{"formula": "Nb4ScB6P2", "sg": "P-6m2", "xc": "DFT (r2SCAN)", "volumetric mass density [g/cm3]": 6.13, "decomposition energy (negative if stable) [meV atom⁻¹]": 34, "cohesive energy of the solid [eV atom⁻¹]": 6.60, "density of states at the Fermi energy [per eV per atom]": 0.24}